First-principles data

| formula | symmetry | theory | result |
|---|---|---|---|
| V$_4$SrRb$_2$O$_{12}$ | P4/nbm | r²SCAN | nearest neighbours (V–O) 1.64 Å; nearest neighbours (Sr–O) 2.60 Å; nearest neighbours (Rb–O) 2.90 Å |
| Sr2YbAsCl3 | P4/mmm | r2SCAN+rVV10 | nearest neighbours (Sr–Cl) 2.92 Å; nearest neighbours (Yb–As) 2.92 Å |
| Rh2ErGe2 | I4/mmm | r²SCAN | nearest neighbours (Rh–Ge) 2.43 Å; nearest neighbours (Er–Ge) 3.15 Å |
| Sr3Mg9Zn2 | Immm | r²SCAN | nearest neighbours (Mg–Zn) 2.89 Å; nearest neighbours (Mg–Mg) 2.91 Å; nearest neighbours (Sr–Mg) 3.48 Å; nearest neighbours (Sr–Zn) 3.57 Å |
| TaRb$_2$Te$_3$ | P$\bar{1}$ | r2SCAN+rVV10 | nearest neighbours (Ta–Te) 2.61 Å; nearest neighbours (Rb–Te) 3.58 Å |
| AgHf | P4/nmm | r²SCAN | nearest neighbours (Ag–Ag) 2.85 Å; nearest neighbours (Hf–Ag) 2.91 Å |
| AgCoLa | C2/m | r²SCAN | nearest neighbours (Co–Co) 2.26 Å; nearest neighbours (Co–Ag) 2.64 Å; nearest neighbours (La–Co) 2.67 Å |
| CdLaNaTe$_3$ | Cmcm | r2SCAN+rVV10 | nearest neighbours (Cd–Te) 2.80 Å; nearest neighbours (La–Te) 3.21 Å; nearest neighbours (Na–Te) 3.40 Å |
| Na2AsI5 | Cm | r2SCAN+rVV10 | nearest neighbours (As–I) 2.66 Å; nearest neighbours (Na–I) 3.08 Å |
| C$_{24}$H$_{18}$N$_6$ | P$\bar{1}$ | r2SCAN+rVV10 | nearest neighbours (H–N) 1.02 Å; nearest neighbours (C–H) 1.08 Å; nearest neighbours (C–N) 1.17 Å; nearest neighbours (C–C) 1.36 Å |
| Tl2TiTe3O12 | C2 | r²SCAN | nearest neighbours (Te–O) 1.87 Å; nearest neighbours (Ti–O) 1.94 Å; nearest neighbours (Tl–O) 3.01 Å |
| GaInIr$_2$Co$_2$Hf$_2$ | P$\bar{4}$m2 | r²SCAN | nearest neighbours (Hf–Co) 2.69 Å; nearest neighbours (Hf–Ir) 2.69 Å; nearest neighbours (Ir–Ga) 2.69 Å; nearest neighbours (Co–In) 2.76 Å |
| Bi$_3$CeTl$_4$S$_8$ | R$\bar{3}$m | r2SCAN+rVV10 | nearest neighbours (Bi–S) 2.84 Å; nearest neighbours (Ce–S) 2.84 Å; nearest neighbours (Tl–S) 3.19 Å |
| Al$_3$NiZr | Pnma | r²SCAN | nearest neighbours (Ni–Al) 2.31 Å; nearest neighbours (Zr–Al) 2.88 Å |
| CeTl$_4$Te$_4$ | C2/m | r2SCAN+rVV10 | nearest neighbours (Ce–Te) 3.05 Å; nearest neighbours (Tl–Te) 3.17 Å |
| Sc$_2$ErK$_3$S$_6$ | C2/m | r²SCAN | nearest neighbours (Sc–S) 2.63 Å; nearest neighbours (Er–S) 2.71 Å; nearest neighbours (K–S) 3.11 Å |
| FeCuCl$_5$ | P$\bar{1}$ | r2SCAN+U+rVV10 | nearest neighbours (Fe–Cl) 2.17 Å; nearest neighbours (Cu–Cl) 2.26 Å |
| VMnLi$_2$Se$_4$ | P2/m | r²SCAN | nearest neighbours (V–Se) 2.57 Å; nearest neighbours (Mn–Se) 2.58 Å; nearest neighbours (Li–Se) 2.73 Å |
| C$_{20}$H$_{14}$BN | P2$_1$ | r2SCAN+rVV10 | nearest neighbours (C–H) 1.08 Å; nearest neighbours (C–C) 1.35 Å; nearest neighbours (C–N) 1.39 Å; nearest neighbours (B–N) 1.46 Å |
| Ga$_2$CuRhLa | I$\bar{4}$m2 | r²SCAN | nearest neighbours (Cu–Ga) 2.46 Å; nearest neighbours (Rh–Ga) 2.46 Å; nearest neighbours (La–Rh) 3.31 Å |
| GaRb$_3$F$_6$ | P$\bar{1}$ | r²SCAN | nearest neighbours (Ga–F) 1.90 Å; nearest neighbours (Rb–F) 2.67 Å |
| U$_2$AgTl$_3$S$_6$ | C2/m | r2SCAN+rVV10 | nearest neighbours (U–S) 2.69 Å; nearest neighbours (Ag–S) 2.78 Å; nearest neighbours (Tl–S) 3.13 Å |
| Hf6NS | R-3 | r²SCAN | nearest neighbours (Hf–N) 2.22 Å; nearest neighbours (Hf–S) 2.46 Å |
| Al$_3$Zr$_3$C | Fd$\bar{3}$m | r²SCAN | nearest neighbours (Zr–C) 2.31 Å; nearest neighbours (Al–Al) 2.69 Å |